We ran PET-MAD-S 1.6 (machine-learned potential) on a neutral vacant tin site in La₄Ga₃Sn (space group Pmm2, orthorhombic) (32-atom supercell, referenced to the pure elements) and found that its E_f is 2.65 eV. When a substitutional carbon impurity at the nitrogen site (site 1 of 8) in ordered Sc₀.₂₅In₀.₂₅Al₀.₅N (space group P3m1, trigonal) (sublattice concentration 1/32) is calculated with mBEEF (remark: doubtful: it includes the strain energy of another functional's geometry), the energy of substitution is 3.67 eV. When Rh₈PbGe₅Si₂ (space group Pm, monoclinic) (dopants on mutually distant sites) is calculated with HSE06 (remark: doubtful: it includes the strain energy of another functional's geometry), the pair binding energy (negative = bound) is -0.009 eV. We ran HSE03 on a substitutional aluminum impurity at the gallium site (11-fold site) in CaPd₄Ga₆ (space group P6̄m2, hexagonal) (with 5.56% aluminum) and found that its electronic DOS in a window of about ±0.4 eV centered on the Fermi energy is 0.311 states/eV per atom. We ran HSEsol on neutral antisite molybdenum on the titanium sublattice in TiMoPd₆ (space group Pmm2, orthorhombic) (supercell of 32 atoms) and found that its electronic DOS in a window of about ±0.4 eV centered on the Fermi energy is 0.511 states/eV per atom. When a (001)-oriented SrNi₄P₂ surface (space group P4₂/mnm, tetragonal) (8.7 Å slab) is calculated with vdW-DF-cx, the work function φ is 3.11 eV. When the (101) surface of Zr4CoPd (space group P4/mcc) (6.2 Å film) is calculated with SG4, the electronic DOS in a window of about ±0.2 eV centered on the Fermi energy is 1.180 states/eV per atom. When Li₄CuNBr₂ (space group Immm, orthorhombic) is calculated with r²SCAN+D4, the V/N is 17.0 Å^3/atom. When a (100) film of AgIn (about 13 Å thick (on the ordered crystal's own axes)) is calculated with HSE12s, the calculated bandgap energy is 0.00 eV. When a neutral O interstitial in Ti3Si2 (space group P4/mbm) (30-atom cell) is calculated with r²SCAN+D3(BJ)-ATM, the electronic DOS in a window of about ±0.4 eV centered on the Fermi energy is 0.566 states/eV per atom. When a (110)-oriented cobalt phosphosulfide surface (space group Pmn2₁, orthorhombic) (13.3 Å slab) is calculated with HSE06, the calculated bandgap energy is 0.93 eV. When bulk CoPS (pyrite-type derivative, tetragonal) is measured, the band gap is 0.4 eV (298 K). When a neutral vacant selenium site (site 3 of 6) in TaMo₃Se₆Te₂ (space group Cm, monoclinic) (supercell of 24 atoms) is calculated with r²SCAN+rVV10 (remark: doubtful: the average over energy may be far from the value at the Fermi level itself, and can even change the other way), the electronic DOS in a window of about ±0.4 eV centered on the Fermi energy is 0.217 states/eV per atom.